Computed values

Within HSE06@PBE, ZrSnSe2S2 (space group P-4) (at 3 GPa) is found to have a calculated band gap of 1.86 eV.